Computed values

## orthorhombic Ba3LaSr4Zn2 in No. 38
r2SCAN results
mean distance from La to its 13 nearest neighbours: 3.922 Å